First-principles data

TlNiO3 (Pnma), (001) face, 10.4 Å thick layer by DFT-PBEsol => total magnetic moment per atom 0.06 μ_B/atom
YCoRuGe2 (I-4m2), (100) surface, 4.0 Å film by DFT-PBEsol (remark: doubtful) => total magnetic moment per atom 0.16 μ_B/atom
CoPtCu2 (I4/mmm) by DFT-PBEsol => total magnetic moment per atom 0.53 μ_B/atom
BaAg2VSeS3 (P1) by DFT-PBEsol => total magnetic moment per atom 0.13 μ_B/atom
MgVN2 (R-3m), (10-10) face, 5.0 Å thick layer by r2SCAN+D3(BJ)-ATM => total magnetic moment per atom 0.16 μ_B/atom
NdAlSi2 (P-3m1) by DFT (r2SCAN) => total magnetic moment per atom 0.83 μ_B/atom
CoNiAl5 (Cm) by optB88-vdW => total magnetic moment per atom 0.07 μ_B/atom
RuPt3, film, in (110) orientation,, slab thickness ca. 10 Å, Miller indices {100} in the underlying cubic lattice, Ni substitution at the outermost Pt positions by DFT (r2SCAN) (remark: doubtful) => total magnetic moment per atom 0.60 μ_B/atom
Pt2Ni (I4/mmm) by optB86b-vdW => total magnetic moment per atom 0.46 μ_B/atom
Ru2Ir2Co5Pt (C2/m) by DFT-PBEsol => total magnetic moment per atom 0.66 μ_B/atom
C1b MnRhSb by DFT-PBEsol => total magnetic moment per atom 1.08 μ_B/atom [observed: saturation moment per atom 1.21 μB (C1_b half-Heusler)]
NbNi8, film, in (100) orientation,, roughly 11 Å in thickness, corresponding to a {110} face of the cubic parent by hybrid DFT (HSE06) => total magnetic moment per atom 0.49 μ_B/atom
Ir5CoAl4, (110) film, about 8 Å thick, with Ni for the outermost Co by HISS (remark: doubtful: the cells may be in different spin or electronic states, so their differences needn't come from the stated change) => total magnetic moment per atom 0.14 μ_B/atom
NiGeO3 (R-3), (11-20) face, 4.9 Å thick layer by HSE03 => total magnetic moment per atom 0.40 μ_B/atom
BaCoO3 (Cmcm) by vdW-DF-C09 => total magnetic moment per atom 0.36 μ_B/atom
NaTmS2O8 (P21/m), (010) face, 6.9 Å thick layer by DFT-PBEsol => total magnetic moment per atom 0.17 μ_B/atom